DFT results

Within mBEEF, the neutral selenium vacancy (site 2 of 2) in a sheet of Zr₃S₂Se₄ (cell size N_atoms = 27) (remark: doubtful) is found to have a work function Φ of 5.05 eV.

Within vdW-DF3-opt2, an ordered Cd₀.₂Hg₀.₄Zn₀.₄Te(100) slab (I4̄m2, #119) (6.7-Å-thick slab) is found to have an ionization potential (IP) of 5.16 eV.